DD-PBE0 on HSE06 geometries predicts that a complex of Si at the Al position and C at the O position in sapphire (Al2O3) (q = +2, S = 1/2, approximately C1 symmetry) has a net spin on all the Al atoms of 0.09 electrons, a net spin on all the C atoms of 0.70 electrons, a net spin on all the O atoms of 0.21 electrons and a net spin on all the Si atoms of 0.00 electrons.
PBEsol on HSE06 geometries predicts that Ta on Al's site in wurtzite AlN (space group P63mc) (charge 0, spin 1, about C3v symmetry) has a net spin on all the Al atoms of 0.34 electrons, a net spin on all the N atoms of 0.50 electrons and a net spin on all the Ta atoms of 1.16 electrons.